Computed values

crystal & space group & theory & N(E) within ~0.2 eV of E$_F$ [states/eV per atom] & mean Fermi speed [10⁵ m/s] \\
\hline
Ti$_2$MgC & R3m & DFT-HSE06 & 0.440 & 4.160 \\